DFT results

Formula; Symmetry; Functional; Remark; Result; experiment
monoclinic V3Ca2O8; C2/m, #12; HSE06; -; "electronic dielectric constant 4.33; n 2.08; birefringence δ 0.389; reflectance in the transparent region below the gap 0.123; clamped-ion polarisability 19.7 Å³ per formula unit"; -
tetragonal WOF4; I4, #79; r2SCAN and r2SCAN+rVV10; -; "electronic dielectric constant 2.67; ionic dielectric constant 1.88; n 1.64; birefringence δ 0.195; reflectance in the transparent region below the gap 0.058; clamped-ion polarisability 6.75 Å³ per formula unit"; -
hexagonal KFeH2P2O6; P6_3mc, #186; r2SCAN+U and HSE06; -; "electronic dielectric constant 2.82; ionic dielectric constant 5.06; n 1.68; birefringence δ 0.146; reflectance in the transparent region below the gap 0.064; clamped-ion polarisability 13.6 Å³ per formula unit"; -
trigonal Zn2Sr2O2TeSe; P3m1, #156; HSE06; -; "electronic dielectric constant 4.92; n 2.22; birefringence δ 0.254; reflectance in the transparent region below the gap 0.143; clamped-ion polarisability 23.9 Å³ per formula unit"; -
Ba2NbN3; C2/c; r2SCAN; -; "electronic dielectric constant 5.92; ionic dielectric constant 13.2; n 2.43; birefringence δ 0.074; reflectance in the transparent region below the gap 0.174; clamped-ion polarisability 18.0 Å³ per formula unit"; -
monoclinic SrMo3O14P2; P2_1/m, #11; HSE06; -; "electronic dielectric constant 3.53; n 1.88; birefringence δ 0.209; reflectance in the transparent region below the gap 0.093; clamped-ion polarisability 28.9 Å³ per formula unit"; -
orthorhombic Bi2GeO5; Pnma, #62; HSE06; -; "electronic dielectric constant 4.53; n 2.13; birefringence δ 0.178; reflectance in the transparent region below the gap 0.130; clamped-ion polarisability 15.5 Å³ per formula unit"; -
rutile-type PdF2; P42/mnm; HSE06; -; "electronic dielectric constant 3.30; n 1.82; birefringence δ 0.005; reflectance in the transparent region below the gap 0.084; clamped-ion polarisability 4.36 Å³ per formula unit"; -
orthorhombic Cs2P2S6; Immm, #71; HSE06; -; "electronic dielectric constant 3.53; n 1.88; birefringence δ 0.205; reflectance in the transparent region below the gap 0.093; clamped-ion polarisability 32.1 Å³ per formula unit"; -
tetragonal AgYOSe; P4/nmm, #129; r2SCAN; -; "electronic dielectric constant 6.81; ionic dielectric constant 19.6; n 2.61; birefringence δ 0.080; reflectance in the transparent region below the gap 0.199; clamped-ion polarisability 11.5 Å³ per formula unit"; -
Ba2Sm2Fe4O11; Cmmm; HSE06; -; "electronic dielectric constant 5.11; n 2.26; birefringence δ 0.050; reflectance in the transparent region below the gap 0.149; clamped-ion polarisability 33.1 Å³ per formula unit"; -
orthorhombic SnInAgS4; Imma, #74; r2SCAN; -; "electronic dielectric constant 7.45; ionic dielectric constant 5.49; n 2.73; birefringence δ 0.035; reflectance in the transparent region below the gap 0.215; clamped-ion polarisability 25.8 Å³ per formula unit"; -
monoclinic ThCu2Ba2Se5; C2/m, #12; HSE06; -; "electronic dielectric constant 6.60; n 2.57; birefringence δ 0.169; reflectance in the transparent region below the gap 0.193; clamped-ion polarisability 40.9 Å³ per formula unit"; -
monoclinic Ca3N2; C2/m, #12; HSE06; -; "electronic dielectric constant 5.23; n 2.29; birefringence δ 0.074; reflectance in the transparent region below the gap 0.153; clamped-ion polarisability 12.0 Å³ per formula unit"; -
rhombohedral Ba2PCl; R-3m, #166; r2SCAN and r2SCAN+rVV10; -; "electronic dielectric constant 5.12; ionic dielectric constant 8.79; n 2.26; birefringence δ 0.220; reflectance in the transparent region below the gap 0.150; clamped-ion polarisability 19.2 Å³ per formula unit"; -
double perovskite MnNiSm2O6; -; r2SCAN+U and HSE06; -; "electronic dielectric constant 5.48; ionic dielectric constant 11.5; n 2.34; birefringence δ 0.037; reflectance in the transparent region below the gap 0.161; clamped-ion polarisability 16.0 Å³ per formula unit"; -
rhombohedral V2Ni2BaO8; R-3, #148; PBEsol+U; -; "electronic dielectric constant 4.53; ionic dielectric constant 7.15; n 2.13; birefringence δ 0.061; reflectance in the transparent region below the gap 0.130; clamped-ion polarisability 21.0 Å³ per formula unit"; -
triclinic Sc2SiO7C; P-1, #2; HSE06; -; "electronic dielectric constant 3.50; n 1.87; birefringence δ 0.095; reflectance in the transparent region below the gap 0.092; clamped-ion polarisability 12.0 Å³ per formula unit"; -
hexagonal Al2AuCuO4; P-6m2, #187; HSE06; -; "electronic dielectric constant 5.81; n 2.41; birefringence δ 0.454; reflectance in the transparent region below the gap 0.171; clamped-ion polarisability 12.4 Å³ per formula unit"; -
monoclinic AuK2AsS4; P2_1/m, #11; r2SCAN and r2SCAN+rVV10; -; "electronic dielectric constant 4.65; ionic dielectric constant 3.94; n 2.16; birefringence δ 0.290; reflectance in the transparent region below the gap 0.134; clamped-ion polarisability 27.4 Å³ per formula unit"; -
hexagonal CdO; P6_3/mmc, #194; r2SCAN; -; "electronic dielectric constant 6.09; ionic dielectric constant 7.07; n 2.47; birefringence δ 0.122; reflectance in the transparent region below the gap 0.179; clamped-ion polarisability 4.60 Å³ per formula unit"; "CdO (Fm-3m): electronic permittivity 5.9; CdO (NaCl type, Fm-3m): refractive index 2.49 (average over various wavelengths)"
cubic TiCrLaBaO6; F-43m, #216; r2SCAN+U and HSE06; has imaginary modes; "electronic dielectric constant 5.24; n 2.29; birefringence δ 0.000; reflectance in the transparent region below the gap 0.153; clamped-ion polarisability 17.1 Å³ per formula unit; maximum polar LO phonon wavenumber 731 cm-1"; -
monoclinic TiSe2O6; P2_1/c, #14; r2SCAN; -; "electronic dielectric constant 4.40; ionic dielectric constant 22.4; n 2.10; birefringence δ 0.236; reflectance in the transparent region below the gap 0.125; clamped-ion polarisability 16.1 Å³ per formula unit"; -
monoclinic Hf2O9As2; C2/m, #12; r2SCAN; -; "electronic dielectric constant 3.34; ionic dielectric constant 6.55; n 1.83; birefringence δ 0.049; reflectance in the transparent region below the gap 0.086; clamped-ion polarisability 19.1 Å³ per formula unit"; -
orthorhombic PtCaO3; Cmcm, #63; r2SCAN; -; "electronic dielectric constant 6.39; ionic dielectric constant 5.89; n 2.53; birefringence δ 0.478; reflectance in the transparent region below the gap 0.188; clamped-ion polarisability 8.76 Å³ per formula unit"; -
monoclinic In2Li2GeSe6; Cc, #9; r2SCAN and r2SCAN+rVV10; -; "electronic dielectric constant 5.89; ionic dielectric constant 4.02; n 2.43; birefringence δ 0.170; reflectance in the transparent region below the gap 0.173; clamped-ion polarisability 41.9 Å³ per formula unit"; -
monoclinic KH4C2PO6; P2_1, #4; r2SCAN; -; "electronic dielectric constant 2.31; ionic dielectric constant 2.61; n 1.52; birefringence δ 0.059; reflectance in the transparent region below the gap 0.043; clamped-ion polarisability 11.1 Å³ per formula unit"; -
orthorhombic Ga2Ba2O5; Imma, #74; HSE06; -; "electronic dielectric constant 3.94; n 1.98; birefringence δ 0.033; reflectance in the transparent region below the gap 0.109; clamped-ion polarisability 15.3 Å³ per formula unit"; -
rhombohedral CaSnH12P6O12; R-3, #148; HSE06; -; "electronic dielectric constant 2.50; n 1.58; birefringence δ 0.032; reflectance in the transparent region below the gap 0.051; clamped-ion polarisability 30.3 Å³ per formula unit"; -
Ca4MgSi2N6; Fddd; HSE06; -; "electronic dielectric constant 4.45; n 2.11; birefringence δ 0.024; reflectance in the transparent region below the gap 0.127; clamped-ion polarisability 22.4 Å³ per formula unit"; -
tetragonal InAgSiS4; I-4, #82; HSE06; -; "electronic dielectric constant 5.09; n 2.26; birefringence δ 0.013; reflectance in the transparent region below the gap 0.149; clamped-ion polarisability 23.3 Å³ per formula unit"; -
La2AlN3; C2/c; HSE06; -; "electronic dielectric constant 6.75; n 2.60; birefringence δ 0.091; reflectance in the transparent region below the gap 0.197; clamped-ion polarisability 14.4 Å³ per formula unit"; -